Task: estimate the LC-ωPBE-D3(BJ)/SMD//B3LYP-D4 result for the aqueous oxidation of the Ge-Ge bond of GeH(SiH3)2-GeH3 (a cluster model of SiGe) by HO2⁻ (1 M etchant, +3 explicit H2O, multi-step oxidation) (remark: this method missed its lab check; the change with temperature is unreliable; ωB97M-V's barriers for Ge and SiGe are far above those from measured etch rates).
Answer: lg(k/s⁻¹) per bond from Eyring theory at 80 °C and c(etchant) = 1 mol/L -10.9

Task: estimate the r²SCAN-D4/SMD//B3LYP-D4 result for the aqueous cleavage of the Si-O bond of Si(OH)3-OSi(OH)3 (a cluster model of SiO2) by water (helped by NH4⁺) (microsolvated by 3 extra waters, 1 mol/L etchant, associative route) (remark: this method missed its lab check; the change with temperature is unreliable).
Answer: lg(k/s⁻¹) per bond from Eyring theory at 80 °C and c(etchant) = 1 mol/L 0.5

Q: What does r²SCAN-D4/SMD//B3LYP-D4 give for NH₃-mediated hydrolytic Ge–Ge scission of Ge(GeH₃)(OH)₂-GeH₃, a cluster model for germanium, in water (microsolvated by 3 extra waters, 1 mol/L etchant, associative route) (remark: this method missed its lab check; the change with temperature is unreliable; ωB97M-V's barriers for Ge and SiGe are far above those from measured etch rates)?
A: The lg(k/s⁻¹) per bond from Eyring theory at 80 °C and c(etchant) = 1 mol/L is -1.3.

Task: estimate the r²SCAN-D4/SMD//B3LYP-D4 result for OH⁻ attack on an Al(OH)₂(H₂O)-OAl(OH)₂(H₂O) cluster representing Al₂O₃ with Al–O bond rupture in aqueous medium (1 M etchant, +3 explicit H2O, hydrolytic cleavage) (remark: this method missed its lab check; the change with temperature is unreliable; the metal has fewer neighbors than in many solids, so may react far more easily than its film; the metal may hold too few waters; ωB97M-V's barriers on metals are below measured ones; forms with a further bridge, which can be much lower, were left out).
Answer: lg(k/s⁻¹) per bond from Eyring theory at 80 °C and c(etchant) = 1 mol/L 8.7

Q: What does r²SCAN-D4/SMD//B3LYP-D4 give for the aqueous cleavage of the Si-Si bond of Si(SiH3)(PH2)(OH)-SiH3 (a cluster model of silicon with phosphorus) by water (neat H₂O, associative path, 3 added explicit H₂O) (remark: this method missed its lab check; the change with temperature is unreliable)?
A: The base-10 logarithm of the per-bond Eyring rate (s⁻¹) in neat water at 80 °C is -4.0 and the base-10 logarithm of the per-bond Eyring rate (s⁻¹) in neat water at 160 °C is -2.5.

Q: What does LC-ωPBE-D3(BJ)/SMD//B3LYP-D4 give for the aqueous cleavage of the Si-O bond of Si(OH)3-OGe(OH)3 (a cluster model of SiGe's oxide) by acid hydrolysis with H3O⁺ (3 further explicit waters, etchant at 1 mol/L, associative path) (remark: this method missed its lab check; the change with temperature is unreliable; probably too high, as the hydronium must stay beside the bond)?
A: The lg(k/s⁻¹) per bond from Eyring theory at 80 °C and c(etchant) = 1 mol/L is -2.1 and the lg(k/s⁻¹) per bond from Eyring theory at 160 °C and c(etchant) = 1 mol/L is -1.5.

Q: What does PBE0-D3(BJ)/SMD//B3LYP-D4 give for the aqueous oxidation of the Si-Si bond of Si(OSiH3)(SiH3)(OH)-SiH3 (a cluster model of silicon with oxygen) by H2O2 (3 further explicit waters, etchant at 1 mol/L, multistep oxidation) (remark: this method missed its lab check; the change with temperature is unreliable)?
A: The lg(k/s⁻¹) per bond from Eyring theory at 80 °C and c(etchant) = 1 mol/L is -1.2.

Q: What does LC-ωPBE-D3(BJ)/SMD//B3LYP-D4 give for the aqueous cleavage of the Hf-N bond of Hf(OH)3-NHHf(OH)3 (a cluster model of the oxidised surface of a nitride of Hf) by HCl (3 further explicit waters, etchant at 1 mol/L, its parts already together, a path on which the metal first binds the new group) (remark: this method missed its lab check; the change with temperature is unreliable; the metal has fewer neighbors than in many solids, so may react far more easily than its film; the metal may hold too few waters; ωB97M-V's barriers on metals are below measured ones; forms with a further bridge, which can be much lower, were left out)?
A: The common logarithm of the transition-state theory (TST) rate per bond per second with 1 molar pre-associated etchant at 80 °C is 3.0.

Task: estimate the ωB97M-V/C-PCM//B3LYP-D4 result for the aqueous oxidation of the Ge-H bond of GeH(GeH3)2-H (a cluster model of germanium) by H2O2 (4 further explicit waters, etchant at 1 mol/L, one-step oxidation) (remark: this method missed its lab check; the change with temperature is unreliable; B3LYP-D4 and ωB97M-V disagree, so the saddle may be misplaced; probably too high, as this functional overestimates saddles with a long O-O bond; ωB97M-V's barriers for Ge and SiGe are far above those from measured etch rates).
Answer: lg(k/s⁻¹) per bond from Eyring theory at 80 °C and c(etchant) = 1 mol/L -12.9

Task: estimate the LC-ωPBE-D3(BJ)/SMD//B3LYP-D4 result for the aqueous cleavage of the Si-O bond of Si(OH)3-OSi(OH)F2 (a cluster model of SiO2) by HF with H3O⁺ (3 further explicit waters, etchant at 1 mol/L, its parts already together, associative path) (remark: this method missed its lab check; the change with temperature is unreliable).
Answer: common logarithm of the transition-state theory (TST) rate per bond per second with 1 molar pre-associated etchant at 80 °C 1.8

Q: What does PBE0-D3(BJ)/SMD//B3LYP-D4 give for the aqueous cleavage of the Si-O bond of Si(OSiH3)3-OH (a cluster model of SiO2) by HF with H3PO4 (3 further explicit waters, etchant at 1 mol/L, its parts already together, associative path) (remark: this method missed its lab check; the change with temperature is unreliable)?
A: The common logarithm of the transition-state theory (TST) rate per bond per second with 1 molar pre-associated etchant at 80 °C is 2.4 and the common logarithm of the transition-state theory (TST) rate per bond per second with 1 molar pre-associated etchant at 160 °C is 2.3.

Task: estimate the r²SCAN-D4/SMD//B3LYP-D4 result for H₃PO₄-promoted Si–N hydrolysis of the silicon nitride model cluster Si(NHSiH₃)₂(NH₂)-NH₂ in water (microsolvated by 3 extra waters, 1 mol/L etchant, associative route) (remark: this method missed its lab check; the change with temperature is unreliable; ωB97M-V's Si-N barriers are far below those from measured etch rates).
Answer: lg(k/s⁻¹) per bond from Eyring theory at 80 °C and c(etchant) = 1 mol/L 3.0 and lg(k/s⁻¹) per bond from Eyring theory at 160 °C and c(etchant) = 1 mol/L 5.0

Q: What does r²SCAN-D4/SMD//B3LYP-D4 give for the aqueous oxidation of the Si-Si bond of Si(OH)3-SiH3 (a cluster model of silicon) by H2O2 (6 further explicit waters, etchant at 1 mol/L, multistep oxidation) (remark: this method missed its lab check; the change with temperature is unreliable)?
A: The lg(k/s⁻¹) per bond from Eyring theory at 80 °C and c(etchant) = 1 mol/L is 3.1.

Q: What does r²SCAN-D4/SMD//B3LYP-D4 give for aqueous Ge-Si scission with NH₃ as the etching species (Ge(SiH₃)(OH)₂-SiH₃ cluster for SiGe) (explicit solvation by 3 extra waters, 1 molar etchant, direct channel, not via an adduct) (remark: this method missed its lab check; the change with temperature is unreliable; ωB97M-V's barriers for Ge and SiGe are far above those from measured etch rates)?
A: The lg(k/s⁻¹) per bond from Eyring theory at 80 °C and c(etchant) = 1 mol/L is -9.0.

Task: estimate the r²SCAN-D4/SMD//B3LYP-D4 result for the aqueous cleavage of the Si-Si bond of SiH2(OH)-SiH2PH2 (a cluster model of phosphorus-doped silicon) by HF2⁻ (microsolvated by 3 extra waters, 1 mol/L etchant, associative route) (remark: this method missed its lab check; the change with temperature is unreliable).
Answer: lg(k/s⁻¹) per bond from Eyring theory at 80 °C and c(etchant) = 1 mol/L 1.6

Q: What does PBE0-D3(BJ)/SMD//B3LYP-D4 give for the aqueous cleavage of the Si-H bond of Si(SiH3)(OH)2-H (a cluster model of silicon) by OH⁻ (3 further explicit waters, etchant at 1 mol/L, associative path) (remark: this method missed its lab check; the change with temperature is unreliable)?
A: The lg(k/s⁻¹) per bond from Eyring theory at 80 °C and c(etchant) = 1 mol/L is 5.5.

Task: estimate the ωB97M-V/C-PCM//B3LYP-D4 result for the wet-etch step in which aqueous H₂O₂ breaks the Nb-O bond of the Nb₂O₅ cluster model NbO(OH)₂-ONbO(OH)₂ while keeping its own O-O bond (microsolvated by 3 extra waters, 1 mol/L etchant, metal binds the entering ligand first) (remark: this method missed its lab check; the change with temperature is unreliable; the metal has fewer neighbors than in many solids, so may react far more easily than its film; the metal may hold too few waters; ωB97M-V's barriers on metals are below measured ones; forms with a further bridge, which can be much lower, were left out).
Answer: lg(k/s⁻¹) per bond from Eyring theory at 80 °C and c(etchant) = 1 mol/L 10.7

Q: What does DLPNO-CCSD(T)/CBS//B3LYP-D4 plus ωB97M-V/SMD solvation give for the aqueous oxidation of the Si-C bond of Si(OH)3-CH3 (a cluster model of a low-k organosilicate) by H2O2 with F⁻ (3 further explicit waters, etchant at 1 mol/L, its parts already together, multistep oxidation) (remark: this method missed its lab check; the change with temperature is unreliable)?
A: The common logarithm of the transition-state theory (TST) rate per bond per second with 1 molar pre-associated etchant at 80 °C is -10.4.

Q: What does LC-ωPBE-D3(BJ)/SMD//B3LYP-D4 give for the aqueous cleavage of the Si-N bond of Si(NH2)2(OH)-NHSiH3 (a cluster model of silicon nitride) by water (helped by HF) (3 further explicit waters, etchant at 1 mol/L, associative path) (remark: this method missed its lab check; the change with temperature is unreliable; probably overstates the barrier, as another protonated group would leave first; ωB97M-V's Si-N barriers are far below those from measured etch rates)?
A: The lg(k/s⁻¹) per bond from Eyring theory at 80 °C and c(etchant) = 1 mol/L is 4.8.

Q: What does ωB97M-V/C-PCM//B3LYP-D4 give for OH⁻-induced Si–Si cleavage of SiH₂(OH)-Si(OH)₃ in water (cluster model for Si) (microsolvated by 3 extra waters, 1 mol/L etchant, associative route) (remark: this method missed its lab check; the change with temperature is unreliable)?
A: The lg(k/s⁻¹) per bond from Eyring theory at 80 °C and c(etchant) = 1 mol/L is 6.2.

Q: What does r²SCAN-D4/SMD//B3LYP-D4 give for the aqueous cleavage of the Si-C bond of Si(OH)3-CH2OH (a cluster model of a low-k film, as made or after a plasma) by HF (microsolvated by 3 extra waters, 1 mol/L etchant, associative route) (remark: this method missed its lab check; the change with temperature is unreliable)?
A: The lg(k/s⁻¹) per bond from Eyring theory at 80 °C and c(etchant) = 1 mol/L is -8.2.

Task: estimate the LC-ωPBE-D3(BJ)/SMD//B3LYP-D4 result for the aqueous cleavage of the Si-O bond of SiF3-OSi(OH)F2 (a cluster model of SiO2) by acid hydrolysis with H3O⁺ (3 further explicit waters, etchant at 1 mol/L, associative path) (remark: this method missed its lab check; the change with temperature is unreliable; probably too high, as the hydronium must stay beside the bond).
Answer: lg(k/s⁻¹) per bond from Eyring theory at 80 °C and c(etchant) = 1 mol/L 1.0 and lg(k/s⁻¹) per bond from Eyring theory at 160 °C and c(etchant) = 1 mol/L 1.2

Q: What does PBE0-D3(BJ)/SMD//B3LYP-D4 give for NH₃-mediated hydrolytic Ge–Ge scission of GeH₂(GeH₃)-GeH₃, a cluster model for germanium, in water (explicit solvation by 3 extra waters, 1 molar etchant, direct channel, not via an adduct) (remark: this method missed its lab check; the change with temperature is unreliable; ωB97M-V's barriers for Ge and SiGe are far above those from measured etch rates)?
A: The lg(k/s⁻¹) per bond from Eyring theory at 80 °C and c(etchant) = 1 mol/L is -8.3.

Task: estimate the PBE0-D3(BJ)/SMD//B3LYP-D4 result for Si-C bond oxidation by H₂SO₅(aq) (low-k organosilicate, cluster model Si(OH)₃-CH₃) (3 extra waters included explicitly, relative to the preassociated etchant at 1 M, multistep oxidation path) (remark: this method missed its lab check; the change with temperature is unreliable).
Answer: common logarithm of the transition-state theory (TST) rate per bond per second with 1 molar pre-associated etchant at 80 °C -9.2 and common logarithm of the transition-state theory (TST) rate per bond per second with 1 molar pre-associated etchant at 130 °C -7.8

Task: estimate the DLPNO-CCSD(T)/CBS//B3LYP-D4 plus ωB97M-V/SMD solvation result for the aqueous cleavage of the Si-C bond of Si(OH)3-CH3 (a cluster model of a low-k organosilicate) by two HF (3 further explicit waters, etchant at 1 mol/L, its parts already together, associative path) (remark: this method missed its lab check; the change with temperature is unreliable).
Answer: common logarithm of the transition-state theory (TST) rate per bond per second with 1 molar pre-associated etchant at 80 °C -15.4

Task: estimate the ωB97M-V/C-PCM//B3LYP-D4 result for neutral hydrolysis of the Si–N bond in SiH(NH₂)₂-NHSiH₃ (a cluster model of H-rich nitride or polysilazane) in aqueous solution (neat H₂O, associative path, 3 added explicit H₂O) (remark: this method missed its lab check; the change with temperature is unreliable; ωB97M-V's Si-N barriers are far below those from measured etch rates).
Answer: base-10 logarithm of the per-bond Eyring rate (s⁻¹) in neat water at 80 °C 0.0 and base-10 logarithm of the per-bond Eyring rate (s⁻¹) in neat water at 160 °C 0.9

Task: estimate the ωB97M-V/C-PCM//B3LYP-D4 result for the aqueous cleavage of the Si-F bond of Si(SiH3)3-F (a cluster model of silicon after a halogen's etch) by NH3 (3 further explicit waters, etchant at 1 mol/L, associative path) (remark: this method missed its lab check; the change with temperature is unreliable).
Answer: lg(k/s⁻¹) per bond from Eyring theory at 80 °C and c(etchant) = 1 mol/L -0.7

Task: estimate the PBE0-D3(BJ)/SMD//B3LYP-D4 result for the wet-etch step in which aqueous H₃PO₄ breaks the Si-H bond of Si(OSiH₃)₃-H (cluster model for native oxide on silicon) (microsolvated by 3 extra waters, 1 mol/L etchant, associative route) (remark: this method missed its lab check; the change with temperature is unreliable).
Answer: lg(k/s⁻¹) per bond from Eyring theory at 80 °C and c(etchant) = 1 mol/L -3.5 and lg(k/s⁻¹) per bond from Eyring theory at 160 °C and c(etchant) = 1 mol/L -2.7

Q: What does r²SCAN-D4/SMD//B3LYP-D4 give for the aqueous cleavage of the Sn-O bond of Sn(OH)3-OZn(OH)(H2O)2 (a cluster model of an oxide of In, Ga, Zn or Sn, such as IGZO or ITO) by H2O2 (keeping its O-O bond) (microsolvated by 3 extra waters, 1 mol/L etchant, metal binds the entering ligand first) (remark: this method missed its lab check; the change with temperature is unreliable; another path, with a much lower barrier, may be taken instead; the metal has fewer neighbors than in many solids, so may react far more easily than its film; the metal may hold too few waters; ωB97M-V's barriers on metals are below measured ones; forms with a further bridge, which can be much lower, were left out)?
A: The lg(k/s⁻¹) per bond from Eyring theory at 80 °C and c(etchant) = 1 mol/L is 4.2.

Task: estimate the PBE0-D3(BJ)/SMD//B3LYP-D4 result for the aqueous cleavage of the Si-N bond of Si(OH)3-N(SiH3)2 (a cluster model of silicon nitride) by water (helped by NH4⁺) (microsolvated by 3 extra waters, 1 mol/L etchant, associative route) (remark: this method missed its lab check; the change with temperature is unreliable; ωB97M-V's Si-N barriers are far below those from measured etch rates).
Answer: lg(k/s⁻¹) per bond from Eyring theory at 80 °C and c(etchant) = 1 mol/L -3.4

Q: What does LC-ωPBE-D3(BJ)/SMD//B3LYP-D4 give for F⁻ attack in aqueous solution that breaks the Si–Si bond of Si(OH)F-Si on a (100)-type edge of a ten-atom silicon cage passivated with hydrogen (microsolvated by 3 extra waters, 1 mol/L etchant, associative route) (remark: this method missed its lab check; the change with temperature is unreliable)?
A: The lg(k/s⁻¹) per bond from Eyring theory at 80 °C and c(etchant) = 1 mol/L is 3.5.

Task: estimate the LC-ωPBE-D3(BJ)/SMD//B3LYP-D4 result for the Al-N bond-breaking step in wet etching by aqueous OH⁻ (with AlN in alkali modeled as the [Al(OH)₃-NH₂]⁻ cluster) (1 M etchant, +3 explicit H2O, hydrolytic cleavage) (remark: this method missed its lab check; the change with temperature is unreliable; continuum solvation is poor at so high a charge; the metal has fewer neighbors than in many solids, so may react far more easily than its film; the metal may hold too few waters; ωB97M-V's barriers on metals are below measured ones).
Answer: lg(k/s⁻¹) per bond from Eyring theory at 80 °C and c(etchant) = 1 mol/L 10.7